Calculations on In2NSb [P3m1] with SevenNet-l3i5 (machine-learned potential) yield a ΔEf of 0.24 eV atom⁻¹.
Calculations on CaZnO2 [R3m] with GGA-PBEsol yield a ΔEf of -2.09 eV atom⁻¹.
Calculations on SiGe5Sb8 [Pm] with GGA-PBEsol yield a ΔEf of 0.27 eV atom⁻¹.
Calculations on Zn2In2S5 [P-3m1] with PET-OMat-S+D3(BJ) (machine-learned potential) yield a ΔEf of -0.63 eV atom⁻¹.
With PET-MAD-S 1.6 (machine-learned potential), we obtain for TaMoC2 [P4/mmm] a ΔEf of -0.31 eV atom⁻¹.
With PET-OMAD-S (machine-learned potential), we obtain for Al5P2As2Sb [I-4m2] a ΔEf of -0.39 eV atom⁻¹.
Calculations on Co3Al [P-3m1] with r2SCAN meta-GGA (remark: not the ground state; doubtful: it includes the strain energy of another functional's geometry) yield a ΔEf of -0.06 eV atom⁻¹.
Calculations on CoNi3GeSi3 [Pm] with MACE-MPA-0 (machine-learned potential) yield a ΔEf of -0.46 eV atom⁻¹.
With rVV10, we obtain for WMoS4 [P-6m2] a ΔEf of -0.93 eV atom⁻¹.
Calculations on TaNb3CB3 [R3m] with GGA-PBE yield a ΔEf of -0.62 eV atom⁻¹.
With r2SCAN+rVV10, we obtain for BaCaSi4 [P-3m1] a ΔEf of -0.43 eV atom⁻¹.
Calculations on Ba2NbPbO6 [P4/mmm] with GGA-PBEsol yield a ΔEf of -2.43 eV atom⁻¹.